one-shot HSE06 on r2SCAN+rVV10 orbitals and geometries predicts that an unsupported (100) nanosheet comprising 3 cationic layers of antipolar Pbca-Hf$_{0.5}$Zr$_{0.5}$O$_2$ (indexed on a 10.0 × 5.2 × 5.1 Å cell, Hf and Zr in alternate planes, bare) (remark: not checked against measurements; it may have no barrier to the lower form; only metastable; the k-mesh can miss a band edge) has a higher of the two faces' vacuum levels minus the valence band edge energy of 8.10 eV, a depth of the valence band maximum below the lower of the two surface vacuum levels of 7.89 eV, a higher-vacuum-level-side electron affinity of 3.02 eV, an electron affinity χ at the face with the lower vacuum level of 2.81 eV and a calculated band-gap energy (counting any surface states) of 5.08 eV.
HSE gives a Zn atom (bonded to 4 O at 1.88 to 2.13 Å; 2.2 Å from the defect's centre; 4.3 Å into the amorphous InGa3Zn2O8 from the interface) at an O vacancy (charge +2; 2.5 Å into the amorphous InGa3Zn2O8 from the interface) in a stack of amorphous InGa$_3$Zn$_2$O$_8$ with an amorphous HfO$_2$ overlayer (remark: one small model of the interface; includes a wider rearrangement of the stack) an IAO partial charge on Zn in the ground state of 1.50 e.
r²SCAN predicts that a nearest-neighbor F$_{i}$–B$_{Si}$ pair in α-quartz SiO$_2$ (P3$_2$21) (charge -1, C1 symmetry, local vibrational mode: the highest of 4, mainly a stretch of O-B) (remark: its lab check passed, but had no case like this) has a harmonic frequency of 1368 1/cm, a harmonic vibrational frequency with the defect's ¹¹B replaced by ¹⁰B of 1404 1/cm and a harmonic vibrational frequency with ¹⁸O substituted for ¹⁶O at an O site 1.36 Å from the defect B atom of 1344 1/cm.
r2SCAN + SOC predicts that orthorhombic PbIn$_4$Sr$_3$ (Cmcm) (r2SCAN structure, axes a < b < c) has a ballistic conductance per unit area across the (111) plane of 0.112 ×10¹⁵ S/m².
B2GP-PLYP-D3(BJ)//ωB97X-D3(BJ) gives the gas-phase dissociative ionization e⁻ + Sn(allyl)Cl3 → SnCl3⁺ + allyl + 2 e⁻ (remark: not checked against measurements) a thermodynamic threshold energy at 0 K of 10.96 eV.
HSE06 on r2SCAN geometries predicts that an O atom (bonded to 2 Ga and 1 Zn; 3.77 Å from the defect) at an O vacancy (charge 0; the missing O was bonded to 2 In and 2 Zn; nearest metals Zn at 1.6 Å, Zn at 1.7 Å, In at 1.9 Å, In at 2.6 Å and Ga at 3.4 Å) in amorphous In-Ga-Zn-O (In:Ga:Zn = 2:1:2) (remark: such values missed their lab check; a learned potential made the glass) has a NQCC C_Q for ¹⁷O of 4.11 MHz.
r²SCAN gives an In atom (bonded to 5 O; to 6 O without the defect; 2.10 Å from the defect) at an O vacancy (charge 0; the missing O was bonded to 2 In and 1 Zn; nearest metals Zn at 1.7 Å, In at 1.9 Å, In at 2.1 Å, In at 3.3 Å and Zn at 3.5 Å) in amorphous In-Ga-Zn-O (In:Ga:Zn = 2:1:3) (remark: not checked against measurements; a learned potential made the glass; it may ionize in a larger cell; with the core hole its sign may differ) an initial-state In 1s binding energy relative to the average for indium in the defect-free film of -0.29 eV and an In 1s binding energy shift in the initial-state approximation, relative to the same atom without the defect of 0.65 eV.
r2SCAN with HSE06 band edges predicts that the Ge$_{C}$ defect in orthorhombic Si$_2$CN$_4$ (Aea2) (with the pure elements as reservoirs) (remark: not converged with the cell's size; not checked against measurements) has a ΔH$_f$ (E$_F$ = E$_{VBM}$ + E$_g$/2) of 3.18 eV and a q minimizing the formation energy E$_f$(q) at E$_F$ = E$_g$/2 above the VBM of -1 e.
optB86b-vdW on r2SCAN geometries gives Mo diffusion by exchange with a vacancy in cubic Ir (Fm-3m) (on Ir's site, paired with a vacancy of Ir) (remark: the same calculation in r2SCAN missed its lab check on differences between solutes; a lower, disordered structure isn't counted) a diffusion activation energy at the equilibrium vacancy concentration of 4.66 eV and an extrinsic diffusion activation energy (fixed vacancy concentration) of 2.90 eV.
rev-vdW-DF2 predicts that SiCl(CH$_3$)$_3$ on the (110) surface of tungsten has a change in zero-point energy upon adsorption of 0 eV, a q$_{ads}$ (Bader) of -0.04 e, a change in work function due to adsorption of one adsorbate per 1.14 nm² of -1.15 eV and a highest harmonic wavenumber of the adsorbate of 3032 1/cm.
ωB97M-V//r2SCAN+rVV10 gives the reaction Mo(CO)6 → Mo(CO)5* + CO at a full inhibitor layer of butyltrihydroxysilane (bound by Si(nBu)(OH)3 + NH2* → SiC4H11O3* + NH3; 3.4 per nm²) on amorphous Si3N4 with 4.3 NH2 and 4.3 NH per nm² (1.16 nm² cell) (remark: not checked against measurements; from a constrained structure, not a true saddle; its edge-sharing tetrahedra may be unusually reactive; one patch of a glass that a learned potential made; the slab has a lower form) an apparent barrier (transition state vs. separated reactants) of 3.60 eV, a reaction barrier from the adsorbed state of 4.16 eV and a shift of the transition-state energy by the inhibitor, inhibited less uninhibited surface, each at its best site of 3.03 eV.
optB88-vdW//r2SCAN+rVV10 predicts that the reaction HfI4 → HfI3* + I* at a full inhibitor layer of acetylacetone (enol) (bound by Hacac → C5H7O2* + ½ H2; 2.7 per nm²) on clean Cu(111) surface (1.48 nm² cell) (remark: not checked against measurements; the inhibitors move aside, over an unknown barrier) has a ΔE$_r$ for forming the adsorbed products from the non-interacting reactants of -2.92 eV.
HSE predicts that the Ca$_{Sn}$ defect in ordered inverse spinel SnZn$_2$O$_4$ (P4$_1$22) (remark: a charge may not be stable; the carriers may be the host's own) has a highest stable defect charge state of 2 e.
r²SCAN gives a Ga atom (bonded to 4 O; 3.43 Å from the defect) at an O vacancy holding two H (charge 0; as two H on metals; the missing O was bonded to 1 In, 1 Ga and 1 Zn; nearest metals Ga at 1.8 Å, Zn at 2.2 Å, In at 2.3 Å, Zn at 2.8 Å and Ga at 3.6 Å) in non-crystalline InGaZnO$_4$ (remark: such values missed their lab check; a learned potential made the glass; includes a lasting rearrangement of the glass; the sign means little, as η is near 1) a ⁷¹Ga quadrupolar coupling constant C_Q of -13.3 MHz and a η$_Q$ of 0.94.
ωB97M-V//ωB97X-D3(BJ) predicts that the gas-phase dissociation BH(NMe2)⁻ → BH⁻ + NMe2 (remark: not checked against measurements; the ion is at best metastable) has a ΔE of dissociation at 0 K of 4.40 eV.
r2SCAN+rVV10 gives the reaction P=O + H2O → P(OH)-OH of one molecule with one P=O bond in BPSG (Si$_{28}$B$_6$P$_4$O$_{75}$ model, Si:B:P = 14:3:2) (mean over 3 typical bonds) (remark: barely checked against measurements; the glass is a bond-switching model; probably about 0.2 eV too low, to judge by coupled cluster on molecules; at some sites it includes the molecule's move from another atom, where it may react more easily) an E$_a$ (from the molecule's lowest state next to the bond) of 1.57 eV.
r2SCAN+rVV10 predicts that the band of the antisymmetric Si-H stretch of SiH3 bonded to Si (one mode per cell) at the reacting site after the step Si2H6(g) → Si2H5* + H* (at the two atoms of one dimer (bare Si and bare C)) on clean (2 × 1) Si(001) surface (2.4 nm² cell) (remark: the product may have lower forms) has a harmonic vibrational frequency of 2214 1/cm, an anharmonic vibrational frequency in the Morse approximation of 2137 1/cm and an ω$_{harm}$ (D in place of H) of 1598 1/cm.
ωB97M-V/SMD//B3LYP-D4 gives the aqueous cleavage of the Si-N bond of SiF3-NHSiH3 (a cluster model of silicon nitride) by acetic acid (3 further explicit waters, etchant at 1 mol/L, associative path) (remark: this method missed its lab check) a Gibbs energy change from the separated reactants to the fifth transition state (Si–N bond rupture) at 25 °C of 22.1 kJ mol⁻¹ and a ΔG$_{PC}$ relative to isolated reactants (T = 25 °C) of -27.5 kJ mol⁻¹.
scalar-relativistic MP2 gives the isolated neutral Cr–Pt diatomic system (lowest electronic state found, relative to the separate atoms) (remark: not checked against measurements) an E$_{int}$ at R = 0.8 Å of 405.4 eV and an E$_{int}$ at R = 0.9 Å of 237.5 eV.
r²SCAN gives tetragonal (P42/nmc) Hf0.5Zr0.5O2 with Ce on 25% of the cation sites (stress-free, one quasi-random Hf12Zr12Ce8O64 cell) (remark: not checked against measurements; the tetragonal cell is distorted, and is tetragonal only on average) an average ion-clamped dielectric constant ε$_∞$ of 5.43.
r2SCAN+rVV10 predicts that dichlorobis(cyclopentadienyl)hafnium adsorbed on a full inhibitor layer of acetic acid (bound by AcOH → C2H3O2* + ½ H2; 7.6 per nm²), less one molecule per cell, on clean Ru(0001) surface (1.57 nm² cell) (remark: not checked against measurements) has a non-dissociative adsorption energy (negative if bound) of -0.49 eV.
r2SCAN+rVV10 predicts that a freestanding MgO thin film with (110) surfaces and 10 cation layers derived from the Fm-3m rocksalt structure (at +2% biaxial strain, bare) (remark: not checked against measurements) has an average nearest-neighbour bond length in cation plane 1 counted inwards from the surface (mean of upper and lower faces) of 2.053 Å, an average nearest-neighbour bond length in cation plane 2 counted inwards from the surface (mean of upper and lower faces) of 2.094 Å, an average nearest-neighbour bond length in cation plane 3 counted inwards from the surface (mean of upper and lower faces) of 2.119 Å, an average nearest-neighbour bond length in cation plane 4 counted inwards from the surface (mean of upper and lower faces) of 2.113 Å and an average nearest-neighbour bond length in cation plane 5 counted inwards from the surface (mean of upper and lower faces) of 2.116 Å.
RPBE + harmonic transition-state theory on rescaled r2SCAN geometries and vibrations gives F migration by the interstitial mechanism in Ti (P63/mmc) (in the fastest direction, nearly isotropic, under 1 bar of F2, as if the solution stayed dilute and no compound formed) (remark: not checked against measurements; beyond the dilute limit, so only a formal value) a log₁₀ of the permeability Φ (atoms m⁻¹ s⁻¹) at 100 °C of 42.9, a log₁₀ of the permeability Φ (atoms m⁻¹ s⁻¹) at 400 °C of 31.9 and a log₁₀ of the permeability Φ (atoms m⁻¹ s⁻¹) at 800 °C of 27.0.
HSE06 on r2SCAN+rVV10 geometries predicts that a freestanding (010)-oriented monoclinic HfO$_2$ (P21/c) thin film with a thickness of 6 cation layers (with 1 HF taken up on each face per 26 Å² cell) (remark: not checked against measurements; sensitive to the arrangement of H; the k-mesh can miss a band edge) has an E$_{vac}$ − E$_{CBM}$(bulk) averaged over both faces of 2.97 eV.